First-principles data

r²SCAN predicts that trigonal Y2RhGa6 (P-3m1, trigonal) has a field gradient Vzz (Y) of 4.98 ×10²¹ V/m², a field gradient's asymmetry (Y) of 0.00, a field gradient Vzz (Rh) of -0.64 ×10²¹ V/m², a field gradient's asymmetry (Rh) of 0.00, a field gradient Vzz (Ga) of -4.50 ×10²¹ V/m² and a field gradient's asymmetry (Ga) of 0.71.

r²SCAN gives tetragonal Ti2Fe5AlB2 (P4/mbm, tetragonal) an electrons per atom (filled shells, Ti 3d) of 2.9, a band centre from the Fermi level (filled shells, Ti 3d) of -2.31 eV, an electrons per atom (filled shells, Fe 3d) of 6.9, a band centre from the Fermi level (filled shells, Fe 3d) of -2.32 eV, an electrons per atom (filled shells, Al 3p) of 2.5 and a band centre from the Fermi level (filled shells, Al 3p) of -3.59 eV.

r²SCAN predicts that tetragonal LaMg6In2 (P4/mmm, tetragonal) has a bulk modulus of 45 GPa.

r²SCAN predicts that tetragonal Nb2RuPdSn2 (I-42d, tetragonal) has an energy above hull of 2 meV/atom, a cohesive energy of 5.34 eV/atom, a density of 8.80 g/cm³ and a formation energy with spin-orbit coupling of -0.374 eV/atom.

Experimentally, ZnSe (F-43m) has a refractive index of 2.42 (mid-infrared). Experimentally, ZnSe (cubic, F-43m) has an electronic permittivity of 5.9. r²SCAN shifted to the HSE06 gap gives 6H-zinc(II) selenide a refractive index at long wavelengths of 2.46, an electronic permittivity of 6.04, a refractive index at 589 nm of 2.62, a birefringence at long wavelengths of 0.005, a birefringence at 589 nm of 0.004 and an onset of direct absorption at 1 per μm of 2.47 eV.

r²SCAN predicts that orthorhombic Fe3NiN (Cmcm, orthorhombic) has a formation energy of -0.02 eV per atom.

r²SCAN+rVV10 gives tetragonal Ca4BiSbN (I4mm, tetragonal) a resistivity times mean free path along worst axis of 46.8 ×10⁻¹⁶ Ω m².

r²SCAN+rVV10 predicts that rhombohedral GeSb6Te10 (R-3m, rhombohedral) has a gap slope with pressure of -152 meV/GPa, a calculated gap slope with log volume of 4.62 eV and a hydrostatic bulk modulus of 30.3 GPa.

r²SCAN+U predicts that rhombohedral Ca2DyUO6 (R3, rhombohedral) has a sizes of spin moments without 4f moments (with spin-orbit coupling, U) of 0.89 μB and a net spin moment without 4f moments (with spin-orbit coupling) of 0.95 μB per formula unit.

r²SCAN+rVV10 predicts that C16H18Cl2N2OZn (P-1) has a field gradient Vzz (Zn) of 5.67 ×10²¹ V/m², a field gradient's asymmetry (Zn) of 0.32, a quadrupole coupling size (Zn) of 16.7 MHz, a highest NQR line (Zn) of 4.92 MHz, a field gradient Vzz (O) of 16.7 ×10²¹ V/m² and a field gradient's asymmetry (O) of 0.58.

r²SCAN predicts that GdFe4B (P6/mmm) has a formation energy of -0.16 eV per atom.

r²SCAN gives hexagonal LaPdPtIn (P63mc, hexagonal) an elastic constant (C11) of 159 GPa, an elastic constant (C12) of 93.5 GPa, an elastic constant (C13) of 68.5 GPa, an elastic constant (C33) of 124 GPa and an elastic constant (C44) of 32.8 GPa.